Simulation summary

Formula & Symmetry & Method & Mean separation ⟨d⟩ between iridium and its 8 closest neighbors [angstrom] \\
\hline
IrCoSc8 & #2 & r2SCAN & 2.746 \\
Ni2IrCoW2Si6 & #42 & r2SCAN & 2.484 \\